With r²SCAN with HSE06 band edges, we obtain for the HfAl3/c-BN(001) metal-semiconductor junction (remark: this method failed its lab check) a ΦBn of 2.75 eV and a ΦBp of 3.03 eV.
With r²SCAN+rVV10 with HSE06 band edges, we obtain for single-layer HfSe2 in contact with Ti2CCl2 (remark: this method failed a lab check: a barrier's change between two contacts, against spectra) a ΦBn of 0.245 eV and a ΦBp of 0.891 eV.
Calculations on the La3Sn7/Si(110) metal-semiconductor junction with r²SCAN with HSE06 band edges (remark: this method failed its lab check) yield a ΦBn of 0.62 eV and a ΦBp of 0.50 eV.
Calculations on a film of bcc W(111) on trigonal ZrSe2(0001) with r²SCAN+rVV10 with HSE06 band edges (remark: this method failed a lab check: a barrier's change between two metals on one substrate) yield a ΦBn of 0.15 eV and a ΦBp of 0.69 eV.
Calculations on In(101) on LaScO3(001) (orthorhombic perovskite structure) with r²SCAN+rVV10 with HSE06 band edges yield a ΦBn of 2.29 eV.
Calculations on a film of tetragonal Ba2Nb5O9(001) on rhombohedral RbTmS2(0001) with r²SCAN+rVV10 with HSE06 band edges (remark: this method failed a lab check: a barrier's change between two metals on one substrate; 4f levels left out) yield a ΦBn of 2.95 eV and a ΦBp of 0.23 eV.
With r²SCAN+rVV10 with HSE06 band edges, we obtain for monolayer GeS on Ti(10-11) (remark: the sheet didn't stay whole; this method failed a lab check: a barrier's change between two contacts, against spectra) a ΦBn of 1.22 eV and a ΦBp of 1.18 eV.
Calculations on a film of a-Si0.6Ca0.4O1.6 on single-layer MoS2 with r²SCAN with hybrid band edges (remark: a learned potential made the glass; this method failed its lab check) yield a CBO (Si0.6Ca0.4O1.6 relative to MoS2) of 3.211 eV and a VBO (hole barrier) of 2.586 eV.
Calculations on amorphous B2Ba2O5 on GaN with r²SCAN with hybrid band edges (remark: a learned potential made the glass; this method failed a lab check: barrier for electrons) yield a CBO (B2Ba2O5 relative to GaN) of 2.083 eV.
With r²SCAN with hybrid band edges, we obtain for amorphous Sc0.5Ti0.5O1.27N0.32 on monolayer WS2 (remark: a learned potential made the glass; this method failed its lab check) a CBO (Sc0.5Ti0.5O1.27N0.32 relative to WS2) of 0.72 eV and a VBO (hole barrier) of 1.196 eV.
With r²SCAN with hybrid band edges, we obtain for a film of a-In0.8Ga0.2O1.5 on InP (remark: a learned potential made the glass; this method failed its lab check) a CBO (In0.8Ga0.2O1.5 relative to InP) of -1.061 eV and a VBO (hole barrier) of 2.53 eV.
Calculations on ZrNi on AlGaAs2(001) with r²SCAN with HSE06 band edges (remark: this method failed its lab check) yield a ΦBn of 0.85 eV and a ΦBp of 0.89 eV.
Calculations on a film of cubic CoSi(100) on cubic antiperovskite Ca3PN(100) with r²SCAN+rVV10 with HSE06 band edges (remark: this method failed a lab check: a barrier's change between two metals on one substrate) yield a ΦBn of 1.22 eV and a ΦBp of 0.40 eV.
With r²SCAN with HSE06 band edges, we obtain for NbPd3 on ZnO(000-1) (remark: this method failed its lab check) a ΦBn of 0.25 eV and a ΦBp of 2.25 eV.
With r²SCAN with HSE06 band edges, we obtain for the IrSi/ZnTe(001) metal-semiconductor junction (remark: this method failed a lab check: a barrier's change between two contacts on one III–V crystal; this method failed a lab check: a barrier's change between two nitrides or other such compounds on Si or Ge) a ΦBn of 1.00 eV and a ΦBp of 0.96 eV.
Calculations on the Ag3Sn/Si(111) metal-semiconductor junction with r²SCAN with HSE06 band edges (remark: this method failed its lab check) yield a ΦBn of 0.69 eV and a ΦBp of 0.42 eV.
With r²SCAN with HSE06 band edges, we obtain for IrGa on diamond(110) (remark: this method failed its lab check) a ΦBn of 4.32 eV and a ΦBp of 0.98 eV.
With DFT-r2SCAN, we obtain for Ge→B substitution at the Y3Ge5(0001)/Ge(111) junction interface (areal density 1.2 × 10¹⁴ cm⁻²) (remark: the Fermi level reaches a band edge; an idealized interface; this method failed its lab check) an electron barrier height of 0.30 eV and a valence-band Schottky barrier of 0.06 eV.
With r²SCAN+rVV10 with HSE06 band edges, we obtain for a film of cubic AuZn(100) on rhombohedral ZnPdF6(12-32) (remark: this method failed a lab check: a barrier's change between two metals on one substrate) a ΦBn of 0.57 eV and a ΦBp of 3.33 eV.
With r²SCAN with HSE06 band edges, we obtain for the Ta2Si/Si(001) metal-semiconductor junction, with segregated Pt (remark: this method failed its lab check) a ΦBn of 0.56 eV and a ΦBp of 0.56 eV.
Calculations on a film of a-Nb0.7Ta0.3O2.5 on single-layer WS2 with r²SCAN with hybrid band edges (remark: a learned potential made the glass; this method failed its lab check) yield a CBO (Nb0.7Ta0.3O2.5 relative to WS2) of 0.046 eV and a VBO (hole barrier) of 3.114 eV.
Calculations on Rh on InAs(001) with r²SCAN with HSE06 band edges (remark: this method failed a lab check: a barrier's change between two contacts on one III–V crystal; this method failed a lab check: a barrier's change between two nitrides or other such compounds on Si or Ge) yield a ΦBn of -0.30 eV and a ΦBp of 0.55 eV.
With r²SCAN with HSE06 band edges, we obtain for the V3Ir/InAlAs2(110) metal-semiconductor junction (remark: this method failed its lab check) a ΦBn of 0.52 eV and a ΦBp of 0.84 eV.
Calculations on a film of CoAl(110) on AlF3(01−12) with r²SCAN+rVV10 with HSE06 band edges yield a ΦBn of 2.25 eV.